P21/c Bi2O3(010) on P63/mmc MoTe2(0001)
functional: r2SCAN+rVV10 with HSE06 band edges
VBO (Bi$_2$O$_3$ − MoTe$_2$): -0.665 eV
CBO (Bi$_2$O$_3$ − MoTe$_2$): 1.19 eV

monoclinic HfS$_3$ (001) on orthorhombic LaYO$_3$ (001)
functional: r2SCAN+rVV10 with HSE06 band edges
VBO (HfS$_3$ − LaYO$_3$): -0.534 eV
CBO (HfS$_3$ − LaYO$_3$): -4.95 eV

trigonal Sm$_2$O$_2$Se (01$\bar{1}$1) on monoclinic CaGa$_4$O$_7$ (110)
functional: r2SCAN+rVV10 with HSE06 band edges
remark: 4f levels left out
VBO (Sm$_2$O$_2$Se − CaGa$_4$O$_7$): 2.31 eV
CBO (Sm$_2$O$_2$Se − CaGa$_4$O$_7$): 0.796 eV

tetragonal TeO$_2$ (110) on orthorhombic GeSe (100), fit 2
functional: r2SCAN+rVV10 with HSE06 band edges
VBO (TeO$_2$ − GeSe): -1.42 eV
CBO (TeO$_2$ − GeSe): 1.38 eV

Pnma GdAlO3(100) on C2221 Y3TaO7(100)
functional: r2SCAN+rVV10 with HSE06 band edges
remark: 4f levels left out
VBO (GdAlO$_3$ − Y$_3$TaO$_7$): -0.195 eV
CBO (GdAlO$_3$ − Y$_3$TaO$_7$): 1.58 eV

F-43m ZnTe(110) on P3221 SiO2(10-10), fit 3
functional: r2SCAN+rVV10 with HSE06 band edges
VBO (ZnTe − SiO$_2$): 3.69 eV
CBO (ZnTe − SiO$_2$): -2.14 eV

tetragonal BaSrTi$_2$O$_6$ (110) [perovskite (100)] on cubic MgAl$_2$O$_4$ (100), fit 2
functional: r2SCAN+rVV10 with HSE06 band edges
VBO (BaSrTi$_2$O$_6$ − MgAl$_2$O$_4$): 1.76 eV
CBO (BaSrTi$_2$O$_6$ − MgAl$_2$O$_4$): -2.20 eV

orthorhombic Sr$_2$Nb$_2$O$_7$ (010) on orthorhombic InS (010)
functional: r2SCAN+rVV10 with HSE06 band edges
VBO (Sr$_2$Nb$_2$O$_7$ − InS): -2.64 eV
CBO (Sr$_2$Nb$_2$O$_7$ − InS): -0.472 eV

P63/mmc Na3Sb(0001) on C2/c Y2SiO5(11-1), fit 2
functional: r2SCAN+rVV10 with HSE06 band edges
VBO (Na$_3$Sb − Y$_2$SiO$_5$): 4.08 eV
CBO (Na$_3$Sb − Y$_2$SiO$_5$): -1.59 eV

cubic Ca$_3$BiN (110) on rhombohedral AlF$_3$ (10$\bar{1}$4)
functional: r2SCAN+rVV10 with HSE06 band edges
VBO (Ca$_3$BiN − AlF$_3$): 9.09 eV
CBO (Ca$_3$BiN − AlF$_3$): -0.950 eV

orthorhombic Al$_2$TiO$_5$ (010) on cubic BaSnO$_3$ (110)
functional: r2SCAN+rVV10 with HSE06 band edges
VBO (Al$_2$TiO$_5$ − BaSnO$_3$): 0.124 eV
CBO (Al$_2$TiO$_5$ − BaSnO$_3$): 2.26 eV

Fm-3m HgF2(100) on Fm-3m YN(100)
functional: r2SCAN+rVV10 with HSE06 band edges
VBO (HgF$_2$ − YN): -2.03 eV
CBO (HgF$_2$ − YN): -0.608 eV

P63mc GaN(10-10) on C2/m HgCdO2(100)
functional: r2SCAN+rVV10 with HSE06 band edges
VBO (GaN − HgCdO$_2$): 0.314 eV
CBO (GaN − HgCdO$_2$): 1.66 eV

cubic RbCaF$_3$ (110) on cubic CaF$_2$ (110)
functional: r2SCAN+rVV10 with HSE06 band edges
VBO (RbCaF$_3$ − CaF$_2$): 0.311 eV
CBO (RbCaF$_3$ − CaF$_2$): -0.465 eV

hexagonal Ca$_5$P$_3$O$_{12}$F (0001) on hexagonal MoTe$_2$ (0001)
functional: r2SCAN+rVV10 with HSE06 band edges
VBO (Ca$_5$P$_3$O$_{12}$F − MoTe$_2$): -2.21 eV
CBO (Ca$_5$P$_3$O$_{12}$F − MoTe$_2$): 4.13 eV

orthorhombic LaYO$_3$ (100) on cubic Dy$_2$O$_3$ (110)
functional: r2SCAN+rVV10 with HSE06 band edges
remark: 4f levels left out
VBO (LaYO$_3$ − Dy$_2$O$_3$): 0.0366 eV
CBO (LaYO$_3$ − Dy$_2$O$_3$): 0.901 eV

cubic Ca$_2$Ta$_2$O$_7$ (100) on orthorhombic Ca$_3$Ti$_2$O$_7$ (100)
functional: r2SCAN+rVV10 with HSE06 band edges
VBO (Ca$_2$Ta$_2$O$_7$ − Ca$_3$Ti$_2$O$_7$): 0.313 eV
CBO (Ca$_2$Ta$_2$O$_7$ − Ca$_3$Ti$_2$O$_7$): -0.00746 eV

cubic CeO$_2$ (111) on cubic Ge (111)
functional: r2SCAN+rVV10 with HSE06 band edges
VBO (CeO$_2$ − Ge): -2.06 eV
CBO (CeO$_2$ − Ge): 0.750 eV

P4/nmm SmSF(001) on Pm-3m CsPbCl3(100)
functional: r2SCAN+rVV10 with HSE06 band edges
remark: 4f levels left out
VBO (SmSF − CsPbCl$_3$): -0.499 eV
CBO (SmSF − CsPbCl$_3$): -0.0131 eV

P212121 BaGeO3(001) on P42/mnm TiO2(100)
functional: r2SCAN+rVV10 with HSE06 band edges
VBO (BaGeO$_3$ − TiO$_2$): -1.53 eV
CBO (BaGeO$_3$ − TiO$_2$): 0.598 eV

I4mm BaSrTi2O6(110) [perovskite (100)] on Pm-3m BaSnO3(100)
functional: r2SCAN+rVV10 with HSE06 band edges
VBO (BaSrTi$_2$O$_6$ − BaSnO$_3$): 0.494 eV
CBO (BaSrTi$_2$O$_6$ − BaSnO$_3$): 1.21 eV

monoclinic Al$_2$O$_3$ (100) on cubic InAs (110)
functional: r2SCAN+rVV10 with HSE06 band edges
VBO (Al$_2$O$_3$ − InAs): -2.78 eV
CBO (Al$_2$O$_3$ − InAs): 3.56 eV

tetragonal AlInAs$_2$ (100) [zincblende (110)] on orthorhombic Ba$_2$PdF$_6$ (100)
functional: r2SCAN+rVV10 with HSE06 band edges
VBO (AlInAs$_2$ − Ba$_2$PdF$_6$): 3.14 eV
CBO (AlInAs$_2$ − Ba$_2$PdF$_6$): 0.513 eV

I41/amd TiO2(101) on I-42d SiO2(100), fit 2
functional: r2SCAN+rVV10 with HSE06 band edges
VBO (TiO$_2$ − SiO$_2$): 0.548 eV
CBO (TiO$_2$ − SiO$_2$): -3.69 eV

Pm-3m SrTiO3(100) on Cmcm Sr2Ta2O7(010), fit 2
functional: r2SCAN+rVV10 with HSE06 band edges
VBO (SrTiO$_3$ − Sr$_2$Ta$_2$O$_7$): 1.02 eV
CBO (SrTiO$_3$ − Sr$_2$Ta$_2$O$_7$): 0.00110 eV

orthorhombic MgB$_4$ (001) on monoclinic MnPS$_3$ (001)
functional: r2SCAN+rVV10 with HSE06 band edges
VBO (MgB$_4$ − MnPS$_3$): 2.00 eV
CBO (MgB$_4$ − MnPS$_3$): -0.315 eV

I4/mmm Nd2O2Te(101) on Ia-3 Gd2O3(110)
functional: r2SCAN+rVV10 with HSE06 band edges
remark: 4f levels left out
VBO (Nd$_2$O$_2$Te − Gd$_2$O$_3$): 2.53 eV
CBO (Nd$_2$O$_2$Te − Gd$_2$O$_3$): -0.686 eV

rhombohedral Ca$_2$Pt$_3$O$_8$ (0001) on hexagonal WS$_2$ (0001)
functional: r2SCAN+rVV10 with HSE06 band edges
VBO (Ca$_2$Pt$_3$O$_8$ − WS$_2$): -0.222 eV
CBO (Ca$_2$Pt$_3$O$_8$ − WS$_2$): 1.24 eV

tetragonal SnF$_4$ (001) on cubic BaSe (100)
functional: r2SCAN+rVV10 with HSE06 band edges
VBO (SnF$_4$ − BaSe): -4.89 eV
CBO (SnF$_4$ − BaSe): -2.01 eV

rhombohedral MoS$_2$ (0001) on cubic Ge (100), fit 2
functional: r2SCAN+rVV10 with HSE06 band edges
VBO (MoS$_2$ − Ge): -0.979 eV
CBO (MoS$_2$ − Ge): -0.239 eV

hexagonal BN (0001) on cubic ScNiSb (110), fit 2
functional: r2SCAN+rVV10 with HSE06 band edges
VBO (BN − ScNiSb): -3.47 eV
CBO (BN − ScNiSb): 1.68 eV

tetragonal LaOCl (001) on hexagonal MoSe$_2$ (0001), fit 2
functional: r2SCAN+rVV10 with HSE06 band edges
VBO (LaOCl − MoSe$_2$): -2.57 eV
CBO (LaOCl − MoSe$_2$): 1.63 eV